DFT results

Ru(CH2CHCH2)(CH2CCH2) adsorbed on the Ru(0001) surface; RPBE//rev-vdW-DF2 (remark: the same calculation in rev-vdW-DF2 missed its lab check); formation energy (against Ru(s), CH4(g) and H2(g)): 7.51 eV